When Sc4Ir7Ge6 (Im-3m) is calculated with r²SCAN, the d$_{NN}$(Ir–Ge) is 2.54 Å and the d$_{NN}$(Sc–Ir) is 2.88 Å. When C14H14O3 (P-1) is calculated with r2SCAN+rVV10, the d$_{NN}$(H–O) is 0.98 Å, the d$_{NN}$(C–H) is 1.08 Å, the d$_{NN}$(C–O) is 1.26 Å and the first-neighbor distance r(C–C) is 1.37 Å. We ran r2SCAN+rVV10 on rhombohedral Cl$_{6}$NpRbTl$_{2}$ (R3) and found that its d$_{NN}$(Np–Cl) is 2.73 Å, its d$_{NN}$(Tl–Cl) is 3.13 Å and its d$_{NN}$(Rb–Cl) is 3.15 Å. When La7Pd2Zn (P4/mbm) is calculated with r²SCAN, the d$_{NN}$(La–Pd) is 3.03 Å and the d$_{NN}$(La–Zn) is 3.24 Å. We ran r²SCAN on CaPd8Pt4 (I4/mmm) and found that its d$_{NN}$(Pd–Pt) is 2.63 Å, its first-neighbor distance r(Pd–Pd) is 2.74 Å and its d$_{NN}$(Ca–Pd) is 3.15 Å. When tetragonal CoRh$_{2}$Sc$_{3}$ (P4/mmm) is calculated with r²SCAN, the d$_{NN}$(Sc–Co) is 2.73 Å and the d$_{NN}$(Sc–Rh) is 2.77 Å. We ran r²SCAN on hexagonal Cu$_{4}$NiY (P-6m2) and found that its first-neighbor distance r(Cu–Cu) is 2.46 Å, its d$_{NN}$(Ni–Cu) is 2.46 Å and its d$_{NN}$(Y–Ni) is 2.86 Å. When monoclinic AuSeTe (P2/c) is calculated with r2SCAN+rVV10, the d$_{NN}$(Au–Se) is 2.54 Å and the d$_{NN}$(Au–Te) is 2.68 Å. When TbCoGa (Pnma) is calculated with r²SCAN, the d$_{NN}$(Co–Ga) is 2.54 Å and the d$_{NN}$(Tb–Co) is 2.87 Å. We ran r2SCAN+U on Li2Fe3PtO8 (R-3m) and found that its d$_{NN}$(Fe–O) is 1.98 Å, its d$_{NN}$(Li–O) is 1.99 Å and its d$_{NN}$(Pt–O) is 2.01 Å. When tetragonal BaCu$_{2}$F$_{8}$Pb (I422) is calculated with r²SCAN, the d$_{NN}$(Cu–F) is 1.89 Å, the d$_{NN}$(Pb–F) is 2.55 Å and the d$_{NN}$(Ba–F) is 2.65 Å. We ran r2SCAN+rVV10 on C24H22N8O8Zn (P-1) and found that its d$_{NN}$(O–H) is 0.97 Å, its d$_{NN}$(N–H) is 1.02 Å, its d$_{NN}$(C–H) is 1.08 Å, its d$_{NN}$(O–N) is 1.25 Å, its d$_{NN}$(C–N) is 1.33 Å and its first-neighbor distance r(C–C) is 1.38 Å.